Calculated properties

Task: estimate the PBEsol result for the band of the Si-O stretch of OH bonded to Si (mixed with the motion of the slab's own bonds; the higher in wavenumber of 2 such; 2 modes per cell) at the reacting site before the step O-HfCl3* + HCOOH → O-HfCl2(O2CH)* + HCl (earlier: HfCl4 binds at O-H and loses Cl as HCl) on α-cristobalite SiO2(101) with 4.9 single silanols per nm² (1.6 nm² cell).
Answer: mean bond length ⟨r⟩ of the stretching bonds 1.623 angstrom